At the r²SCAN level, D0a Ni₃Ta shows a mean Bader atomic volume of tantalum of 12.5 Å^3 and a mean Bader atomic volume of nickel of 11.8 Å^3.